First-principles data

crystal, case, theory, remark, result
decomposition of surface-bound ZnF2 to surface-bound ZnF and fluorine adatom on W(110), -, rev-vdW-DF2, "this method missed its lab check; an adsorbate has partly split; no saddle, as the path falls straight to the products", "activation energy along the proposed path, from the adsorbed reactant 0.00 eV"
"bare α-quartz SiO2(0001), closed by siloxane bridges", "reaction HfCl4 → HfCl3* + Cl* (dissociative adsorption), 1.44 nm² supercell", RPBE//r²SCAN+rVV10, not checked against measurements; may be largely strain, reaction energy relative to the separated reactants 4.01 eV
HiPr-amd adsorbed on Co/Si-terminated CoSi(100), "HiPr-amd: N,N'-diisopropylacetamidine", optB88-vdW//rev-vdW-DF2, the same calculation in rev-vdW-DF2 missed its lab check on binding energies, Gibbs free energy change on adsorption (harmonic) at 200 °C and 10 Pa -0.39 eV; Gibbs free energy change on adsorption (harmonic) at 300 °C and 10 Pa -0.06 eV; Gibbs free energy change on adsorption (harmonic) at 400 °C and 10 Pa 0.27 eV
S at the coincidence interface of Ir(111) with Ti-terminated TiN(111), "one solute atom per 1.02 nm², matched at 16:13 surface cells, rotated by 13.9°, TiN strained by 0.8% and 0.8%", PBEsol, "the same calculation in r2SCAN missed its lab check; an idealized interface, with no sites tried inside the TiN; the conductor would break within itself first", "Rice-Wang ΔW_sep per solute, solute retained on the cleaved TiN surface (< 0 embrittling) -4.89 eV"
reaction [PdCl3(H2O)]⁻ + Cl⁻ ⇌ [PdCl4]²⁻ + H2O in aqueous solution, -, ωB97M-V/SMD//B3LYP-D4 with no outer waters, this method missed its lab check; the method's mean absolute error on like measurements is 8.1 log units, log K for binding at 25 °C 4.8; standard reaction free energy ΔG° at 25 °C -27.5 kJ/mol
the aqueous equilibrium [La(HO2)2(H2O)5]⁺ + HO2⁻ ⇌ [La(HO2)3(H2O)3] + 2 H2O, "ligand, in any protonation state: peroxide", PBE0-D3(BJ)/SMD//B3LYP-D4 with 12 explicit outer waters, the same calculation in ωB97M-V/SMD missed its lab check; the method's mean absolute error on like measurements is 2.2 log units, log K for binding at 25 °C 2.8
Si(001) surface with a 2×1 surface unit cell and H termination, "reaction BCl3(g) + H* → BCl2* + HCl(g) (exchange with a surface group; the two bonds swap partners) at a surface Ge atom next to Si, 2.36 nm² supercell", rev-vdW-DF2//r²SCAN+rVV10, not checked against measurements, "forward reaction barrier from the adsorbed state 1.29 eV; ETS − E(separated reactants) 1.04 eV; Ea,rev (from adsorbed products) 0.72 eV; energetic span of the reaction path, desorption included (largest rise from any state to a later one) 1.29 eV"
clean (110) surface of molybdenum, "Si atom (bonded to C and 3 Cl) of intact adsorbed Si(nPr)Cl3, areal coverage of 0.89 per square nanometer", r²SCAN ΔSCF on r²SCAN+rVV10 geometries, "not checked against measurements; at best metastable, as a reacted form is lower", "core-level Si 2p3/2 binding-energy shift (relative to Si bonded to C and 3 Cl in gaseous Si(nPr)Cl3, after adding the adsorbate-free surface's work function) -1.34 eV; initial-state part of the Si 2p3/2 shift (relative to Si bonded to C and 3 Cl in gaseous Si(nPr)Cl3, after adding the adsorbate-free surface's work function) 1.25 eV; final-state (screening) part of the Si 2p3/2 shift (relative to Si bonded to C and 3 Cl in gaseous Si(nPr)Cl3, after adding the adsorbate-free surface's work function) -2.59 eV"
Ba-substituted perovskite SrTiO3 (4 Ba on Sr sites per 8 formula units), "one quasi-random cell, (001) film at +1% biaxial strain, space group Ama2, pseudocubic axes a ≤ b, single domain at 0 K and fixed strain", PBEsol, "the same calculation in r2SCAN+rVV10 missed its lab check; for one orientation of the dopants; the cell is polar, so this may be a frozen ferroelectric's response; omits the quantum motion that keeps real SrTiO3 non-polar", "smallest principal static dielectric constant εs,min 41.0; principal static dielectric constant ε2 (ε1 ≤ ε2 ≤ ε3) 74.9; largest principal static dielectric constant 317"
single Zr atom on freestanding pristine hexagonal bilayer SiO2, at the energy maximum along the penetration reaction coordinate, r²SCAN+rVV10, -, energy cost of deforming the sheet 0.71 eV
"initially bare β-Si3N4(10-10), after replacing 2.3 N per nm² by 3 Cl each", "reaction N(surface) + 3 HCl(g) → 3 Cl(surface) + NH3(g), 1.32 nm² cell", (RPA+rSE)@PBEsol//r²SCAN+rVV10, "not checked against measurements; a rebuilt layer, which a real surface needn't reach", "coverage-averaged reaction energy, 0 → this coverage -4.69 eV"
(100) silicon with a 2×1 dimer reconstruction and every dimer atom singly F-terminated, "etch step (*Si)SiF3 + H2O(g) → *SiH + SiF3(OH)(g) (H2O breaking the last Si-Si back bond; once the site has reacted with 2 F2), cell area 1.18 nm²", rev-vdW-DF2//r²SCAN+rVV10, r2SCAN+rVV10 missed its lab check on barriers; a higher saddle may lie on the way; the saddle covers only a later part of the step, "ΔE‡ relative to the adsorbed reactants 0.66 eV; energy of the transition state with respect to the infinitely separated reactants 0.32 eV; overall reaction barrier, taken as the greatest climb from any state to a later one on the energy profile including desorption 0.66 eV"